Computed values

In-Zn-O in the amorphous phase (In:Zn at. ratio 5:1), In atom (bonded to 6 O; 3.77 Å from the defect) at an O vacancy (charge 0; the missing O was bonded to 3 In; nearest metals In at 1.8 Å, In at 1.9 Å, In at 2.4 Å, Zn at 3.0 Å and In at 3.8 Å) by r2SCAN (remark: not checked against measurements; a learned potential made the glass; with the core hole its sign may differ) => initial-state In 1s core-level binding energy shift relative to the In average in the defect-free film -0.22 eV, In 1s binding energy shift in the initial-state approximation, relative to the same atom without the defect -0.01 eV
HfZrO4 [Pc], Al on Zr's site next to interstitial H, polar orthorhombic phase, Hf and Zr in alternate (001) planes, charge +1, spin 1/2, about C1 symmetry by DD-PBE0 on HSE06 geometries (remark: a lower, rearranged state exists) => summed spin population Σρ(Al) 0.00 electrons, summed spin population Σρ(H) 0.00 electrons, summed spin population Σρ(Hf) -0.01 electrons, summed spin population Σρ(O) 1.03 electrons, summed spin population Σρ(Zr) -0.02 electrons
SiH3SiHSiH3 at Ni-terminated Ni2Si(100) (δ phase, b < a < c axis convention) precovered by 5.7 Cl per nm², 1.05 nm² cell by r2SCAN+rVV10//rev-vdW-DF2 (remark: the same calculation in rev-vdW-DF2 missed its lab check on clean surfaces; a bond is so stretched that an adsorbate may be little more than its pieces; an adsorbed state may be short-lived) => adsorption energy relative to that on the clean surface (positive = destabilized) 2.56 eV
otherwise clean GaAs(110), reaction Cl* + H* → HCl(g) (recombinative desorption) at two bonded surface atoms (Ga-Cl and As-H), 1.35 nm² cell by r2SCAN+rVV10 => transition-state interatomic distance of the Cl–H bond made in the reaction 1.65 Å, transition-state interatomic distance of the As–H bond broken in the reaction 1.75 Å, transition-state interatomic distance of the Ga–Cl bond broken in the reaction 2.43 Å, lower bound on the imaginary frequency of the transition state 742 cm^-1
H scission step AlH2(N(CH3)3)* → AlH(N(CH3)3)* + H* on the Al/Ru termination of RuAl(110) by RPBE//rev-vdW-DF2 => intrinsic activation energy of the surface step, from the adsorbed reactant 0.00 eV
wurtzite Al0.67Sc0.33N(0001) capacitor with short-circuited Pt(111) electrodes, 8 cation planes thick, ordered alloy with zigzag chains of the rarer cation, fcc Pt strained to fit the film, abrupt single-domain model, with Nb in place of the metal of the electrode's first plane at its top interface, polarized away from the top interface by LDA on r2SCAN+rVV10 geometries (remark: not checked against measurements; an electrode reconstructed) => modification-induced shift of the top electron barrier height relative to the unmodified interface -0.93 eV
1.3×10²¹ cm⁻³ V-doped SiC (polytype 4H, P63mc, Si-site dopant fraction 2.78%), periodic array of neutral dopants, site beside 4 C (quasi-cubic), at the undoped r2SCAN lattice, site symmetry m by r2SCAN (remark: not checked against measurements; another form is close in energy, and other methods may prefer it) => average distance from V to its nearest neighbors 1.969 Å, minimum nearest-neighbor bond length d_min of V 1.954 Å, largest distance from V to a nearest neighbor 1.993 Å, V offset from the regular lattice position 0.05 Å, magnetic moment per dopant atom 1 Bohr magnetons, mean NN distance d_NN of the replaced atom (undoped host) 1.885 Å
H transfer to the surface, Mo((CH3)3CN)2(N(CH3)2)2* → Mo(CH3C(CH2)(CH3)N)((CH3)3CN)(N(CH3)2)2* + H*, on the (110) surface of molybdenum carrying 5.7 preadsorbed CH3 per nm², 1.75 nm² cell by harmonic transition-state theory on r2SCAN+rVV10//rev-vdW-DF2 (remark: the same calculation in rev-vdW-DF2 missed its lab check on clean surfaces' barriers; getting through the layer probably has a higher barrier; may be too fast, as any rise to the separated fragments isn't counted) => log10 k_fwd (s⁻¹) at 200 °C -0.1, log10 k_fwd (s⁻¹) at 300 °C 0.9, log10 k_fwd (s⁻¹) at 400 °C 1.6, log₁₀ of the reaction probability per gas-surface collision at 300 °C, without blocking by the layer -9.9